Computed values

- InAs, interstitial Al atom (Alᵢ), charge +3, no free-carrier scattering, 1e20 defects/cm³, 300 K, relaxation-time approximation: r²SCAN + T-matrix and Boltzmann transport (remark: this method missed its lab check on dopants that give free carriers; the defect's scattering is probably a little low; the host's gap nearly or wholly closes in this functional) frequency below which phonons carry 50% of the heat 0.83 THz, cutoff phonon mean free path for 50% accumulation of κ_lat 520 nm
- m-HfO₂, N at the O position (N_O), threefold O site, charge +4, 1 unpaired electron, N relaxed off the site, like an interstitial beside a vacancy, no free-carrier scattering, 1e20 defects/cm³, 300 K, relaxation-time approximation: HSE06 (partly with r²SCAN force constants) + T-matrix and Boltzmann transport (remark: the same calculation in r2SCAN missed its lab check on dopants that give free carriers; the defect's scattering is probably a little low; leaves out scattering by the defect's spin or reorientation; the host's anharmonic force constants fit less well than usual) frequency below which phonons carry 50% of the heat 2.0 THz, cutoff phonon mean free path for 50% accumulation of κ_lat 38 nm
- MgO, Pd at the Mg position (Pd_Mg), neutral, 2 unpaired electrons, 1e20 defects/cm³, 300 K, relaxation-time approximation: PBEsol (partly with r²SCAN force constants) + T-matrix and Boltzmann transport (remark: the same calculation in r2SCAN missed its lab check; leaves out scattering by the defect's spin or reorientation) frequency below which phonons carry 50% of the heat 6.8 THz, cutoff phonon mean free path for 50% accumulation of κ_lat 22 nm
- zinc-blende GeSi (F-43m), Sr on Si's site, ordered model, neutral, Sr relaxed off the site, like an interstitial beside a vacancy, 1e20 defects/cm³, 300 K, relaxation-time approximation: HSE06 (partly with r²SCAN force constants) + T-matrix and Boltzmann transport (remark: the same calculation in r2SCAN missed its lab check; rough, as its electronic state depends on the k-points; the real, disordered material conducts heat much less well; rough, as an atom is too loosely held to be harmonic) frequency below which phonons carry 50% of the heat 1.4 THz, cutoff phonon mean free path for 50% accumulation of κ_lat 280 nm
- GaAs, interstitial P atom (Pᵢ), charge -1, no free-carrier scattering, 1e20 defects/cm³, 300 K, relaxation-time approximation: r²SCAN + T-matrix and Boltzmann transport (remark: this method missed its lab check on dopants that give free carriers; the defect's scattering is probably a little low) frequency below which phonons carry 50% of the heat 1.7 THz, cutoff phonon mean free path for 50% accumulation of κ_lat 68 nm
- monoclinic Ga₂O₃, Gd at the Ga position (Gd_Ga), octahedral Ga site, neutral, 1e20 defects/cm³, 300 K, relaxation-time approximation: r²SCAN + T-matrix and Boltzmann transport (remark: this method missed its lab check) frequency below which phonons carry 50% of the heat 2.2 THz, cutoff phonon mean free path for 50% accumulation of κ_lat 42 nm
- AlN, interstitial Fe atom (Feᵢ), charge +3, 1 unpaired electron, no free-carrier scattering, 1e20 defects/cm³, 300 K, relaxation-time approximation: PBEsol (partly with r²SCAN force constants) + T-matrix and Boltzmann transport (remark: the same calculation in r2SCAN missed its lab check on dopants that give free carriers; the defect's scattering is probably a little low; leaves out scattering by the defect's spin or reorientation) frequency below which phonons carry 50% of the heat 3.2 THz, cutoff phonon mean free path for 50% accumulation of κ_lat 450 nm
- zinc blende BAs, interstitial Cl atom (Clᵢ), charge +1, no free-carrier scattering, 1e20 defects/cm³, 300 K, relaxation-time approximation: PBEsol (partly with r²SCAN force constants) + T-matrix and Boltzmann transport (remark: the same calculation in r2SCAN missed its lab check on dopants that give free carriers; from a small supercell, whose images affect the defect strongly; rough, as an atom is too loosely held to be harmonic) frequency below which phonons carry 50% of the heat 3.0 THz, cutoff phonon mean free path for 50% accumulation of κ_lat 290 nm
- zinc-blende BP (F-43m), interstitial As, charge +1, no free-carrier scattering, 1e20 defects/cm³, 300 K, relaxation-time approximation: HSE06 (partly with r²SCAN force constants) + T-matrix and Boltzmann transport (remark: the same calculation in r2SCAN missed its lab check on dopants that give free carriers; from a small supercell, whose images affect the defect strongly) frequency below which phonons carry 50% of the heat 3.6 THz, cutoff phonon mean free path for 50% accumulation of κ_lat 120 nm
- cubic diamond (C), substitutional Ir (Ir_C), charge -1, no free-carrier scattering, 1e20 defects/cm³, 300 K, relaxation-time approximation: HSE06 (partly with r²SCAN force constants) + T-matrix and Boltzmann transport (remark: the same calculation in r2SCAN missed its lab check on dopants that give free carriers; from a small supercell, whose images affect the defect strongly; the force constants are rough) frequency below which phonons carry 50% of the heat 14 THz, cutoff phonon mean free path for 50% accumulation of κ_lat 95 nm
- m-ZrO₂, Ge at the Zr position (Ge_Zr), neutral, 1e20 defects/cm³, 300 K, relaxation-time approximation: r²SCAN + T-matrix and Boltzmann transport (remark: this method missed its lab check; the host's anharmonic force constants fit less well than usual) frequency below which phonons carry 50% of the heat 2.7 THz, cutoff phonon mean free path for 50% accumulation of κ_lat 24 nm
- 4H-SiC, Ba at the C position (Ba_C), 4H polytype, hexagonal (h) C site, charge +2, 2 unpaired electrons, no free-carrier scattering, 1e20 defects/cm³, 300 K, relaxation-time approximation: PBEsol (partly with r²SCAN force constants) + T-matrix and Boltzmann transport (remark: the same calculation in r2SCAN missed its lab check on dopants that give free carriers; the defect's scattering is probably a little low; leaves out scattering by the defect's spin or reorientation; from a small supercell, whose images affect the defect strongly; sensitive to a small gap between the defect's levels) frequency below which phonons carry 50% of the heat 4.7 THz, cutoff phonon mean free path for 50% accumulation of κ_lat 180 nm